Simulation summary

| Compound | Symmetry | Case | Theory | Remark | E_surf [J/m2] | experiment |
|---|---|---|---|---|---|---|
| TiVFeCo intermetallic | F4̄3m | (110) facet, 6.1 Å film | BEEF-vdW | doubtful: it includes the strain energy of another functional's geometry | 2.31 | - |
| BrILi₂ | Cm | (010) facet, 6.5 Å film | DFT (LDA) | doubtful: it includes the strain energy of another functional's geometry | 0.26 | - |
| UAuSn | P63/mmc | (11-20) surface, 7.5 Å film | DFT-PBEsol | - | 1.06 | - |
| terbium nickel phosphide TbNi₂P₂ | I4/mmm | (100) facet, 3.8 Å film | DFT-PBEsol | - | 1.74 | - |
| lead cadmium selenide Pb₂CdSe₃ | P3̄m1 | (101̄0) facet, 3.6 Å film | PET-OMat-S (machine-learned potential) | - | 0.31 | - |
| zirconium niobium nitride Zr₃Nb₂N₅ | C2/m | (100) facet, 13.8 Å film | DFT-PBEsol | - | 2.79 | - |
| Sr₂In₃Bi₂ intermetallic | C2/m | (100) facet, 16.8 Å film | DFT-HSE06 | doubtful: it includes the strain energy of another functional's geometry | 0.37 | - |
| SrPt2Ge | P63/mmc | (10-10) surface, 3.8 Å film | PET-MAD-S 1.6 (machine-learned potential) | - | 1.49 | - |
| cadmium metastannate | R3c | (112̄0) facet, 11.1 Å film | DFT-HSE06 | - | 1.20 | - |
| fluorite calcium fluoride | - | (311) facet, 11.5 Å film | DFT-r2SCAN | - | 1.13 | CaF2 (fluorite, Fm-3m): surface energy = 0.45 J/m² (controlled cleavage) |
| NSSc₂ | P6₃/mmc | (112̄0) facet, 5.0 Å film | DFT-PBEsol | - | 1.83 | - |
| HfZr2CN2 | I4/mmm | (100) surface, 9.7 Å film | MS0 | doubtful: it includes the strain energy of another functional's geometry | 3.03 | - |